formula; case; theory; remark; distance between the attacked Ge and the leaving S [angstrom]; Ge(attacked)–H(attacking, from the molecule) distance [angstrom]; d(H_attacking–H_transferred) [angstrom]; distance between the leaving S and the transferred H [angstrom]
glassy GeS2; reaction Ge-S + H2 → Ge-H + H-S of one molecule with one Ge-S bond, at a single Ge–S bond (length 2.14 Å) picked for a low-lying product, the Ge attacked having 3 S bonded and the S leaving having 2 Ge, angled 104° to the bond, molecule beside it, pre-reaction; r2SCAN+rVV10; a learned potential made the glass; 2.14; 5.54; 0.75; 5.79